crystal & case & theory & remark & isotropic ⁶⁹Ga hyperfine coupling [MHz] & principal ⁶⁹Ga hyperfine value (smallest in size) [MHz] & principal ⁶⁹Ga hyperfine value (middle in size) [MHz] & principal ⁶⁹Ga hyperfine value (largest in size) [MHz] \\
\hline
amorphous gallium zinc oxide with an atomic Ga:Zn ratio of 5:1 & Ga atom (neighbours O at 1.83, 1.84, 1.86 and 1.87 Å; H at 2.14 Å; nearest metal Ga at 3.20 Å; 2.14 Å from the defect) at interstitial H (charge 0; as H on metal; nearest metals Ga at 2.0 Å, Ga at 2.1 Å, Ga at 2.3 Å, Ga at 2.5 Å and Ga at 3.0 Å) & HSE06 on r²SCAN geometries & a learned potential made the glass; this method's Ga and In couplings were 30 to 70% too small in two measured radicals; the isotropic part lacks core polarization; this form is never the stable one in HSE06 & -88.9 & -85.3 & -89.6 & -91.7 \\
Ga$_{2}$O$_{3}$ (amorphous) & Ga atom (neighbours O at 1.84, 1.86 and 1.91 Å; nearest metal Ga at 3.00 Å; 1.6 Å from the defect) with the most spin in its sphere at an O vacancy (charge +1; the missing O was bonded to 3 Ga; nearest metals Ga at 1.6 Å, Ga at 1.9 Å, Ga at 2.3 Å, Ga at 3.0 Å and Ga at 3.7 Å) & HSE06 on r²SCAN geometries & not checked against measurements; a learned potential made the glass; this method's Ga and In couplings were 30 to 70% too small in two measured radicals; the isotropic part lacks core polarization; this form is never the stable one in HSE06 & 2066 & 1985 & 1987 & 2225 \\
melt-quenched amorphous InGaZnO$_{4}$ (quench rate 3 K/ps) & Ga atom (neighbours O at 1.83, 1.87, 1.88 and 1.91 Å; nearest metal Zn at 2.98 Å; 4.57 Å from the defect) at an O vacancy (charge +1; the missing O was bonded to 2 Ga and 2 Zn; nearest metals Ga at 1.8 Å, Zn at 2.0 Å, Zn at 2.3 Å, Ga at 2.4 Å and Ga at 3.6 Å) & LAK on r²SCAN geometries & not checked against measurements; a learned potential made the glass; the isotropic part lacks core polarization; this form is never the stable one in HSE06 & 57.2 & 54.7 & 54.9 & 61.9 \\
amorphous gallium zinc oxide with an atomic Ga:Zn ratio of 1:1 & Ga atom (neighbours O at 1.83, 1.84, 1.87 and 1.93 Å; nearest metal Zn at 3.07 Å; 4.59 Å from the defect) at an O vacancy (charge +1; the missing O was bonded to 2 Ga and 1 Zn; nearest metals Ga at 1.7 Å, Ga at 2.9 Å, Zn at 3.0 Å, Ga at 3.0 Å and Ga at 3.7 Å) & r²SCAN & not checked against measurements; a learned potential made the glass; this method's Ga and In couplings were 30 to 70% too small in two measured radicals; the isotropic part lacks core polarization; this form is never the stable one in HSE06 & 94.7 & 92.0 & 92.8 & 99.1 \\
amorphous gallium zinc oxide with an atomic Ga:Zn ratio of 2:1 & Ga atom (neighbours O at 1.83, 1.84, 1.86 and 1.88 Å; nearest metal Zn at 3.03 Å; 4.47 Å from the defect) at an O vacancy (charge +1; the missing O was bonded to 2 Ga and 1 Zn; nearest metals Ga at 1.6 Å, Zn at 2.0 Å, Ga at 2.5 Å, Zn at 2.9 Å and Ga at 3.1 Å) & HSE06 on r²SCAN geometries & not checked against measurements; a learned potential made the glass; this method's Ga and In couplings were 30 to 70% too small in two measured radicals; the isotropic part lacks core polarization; this form is never the stable one in HSE06 & 80.0 & 77.0 & 77.0 & 86.0 \\
a-InGaZnO (In:Ga:Zn = 1:3:2) & Ga atom (neighbours O at 1.85, 1.88, 1.88 and 1.94 Å; nearest metal Ga at 2.89 Å; 2.43 Å from the defect) at interstitial H (charge 0; as H on metal; nearest metals Zn at 1.8 Å, Ga at 2.4 Å, Ga at 2.6 Å, Ga at 3.1 Å and Ga at 3.3 Å) & HSE06 on r²SCAN geometries & a learned potential made the glass; this method's Ga and In couplings were 30 to 70% too small in two measured radicals; the isotropic part lacks core polarization; this form is never the stable one in HSE06 & -41.4 & -37.5 & -43.2 & -43.6 \\
amorphous indium gallium oxide with an atomic In:Ga ratio of 1:5 & Ga atom (neighbours O at 1.86, 1.88, 1.94, 1.97 and 2.25 Å; nearest metal Ga at 3.02 Å; 4.72 Å from the defect) at an O vacancy (charge +1; the missing O was bonded to 1 In and 2 Ga; nearest metals Ga at 1.7 Å, In at 1.9 Å, Ga at 2.3 Å, Ga at 3.2 Å and Ga at 3.4 Å) & r²SCAN & not checked against measurements; a learned potential made the glass; this method's Ga and In couplings were 30 to 70% too small in two measured radicals; the isotropic part lacks core polarization; this form is never the stable one in HSE06 & 66.3 & 64.0 & 64.2 & 70.9 \\